First-principles data

The reaction O-H* + ZnMe2 → O-ZnMe* + CH4 (first ligand exchange) on OH-terminated α-cristobalite SiO2(101) with 4.9 OH nm⁻² as single silanols (1.63 nm² supercell) was studied in r²SCAN+rVV10 (remark: not checked against measurements), where its adsorption energy before reaction (negative if bound) equals -0.58 eV, its reaction energy (from the separated reactants to the separated products) equals -1.36 eV, its reaction energy (from the separated reactants to the adsorbed products, before desorption) equals -1.52 eV and its desorption energy of the gaseous product equals 0.16 eV. Within rev-vdW-DF2//r²SCAN+rVV10, the reaction P(SiH3)3(g) → P(SiH3)2* + SiH3* (dissociative adsorption; P(SiH3)2 goes to the Si adatom and SiH3 to the Si rest atom) at an adatom and the nearest rest atom (bare Si and bare Si) on clean Si(111)-(2×2) with adatoms (1.54 nm² surface cell) (remark: not checked against measurements; the surface has already gained unpaired spins) is found to have an adsorption energy before reaction (negative if bound) of -0.95 eV.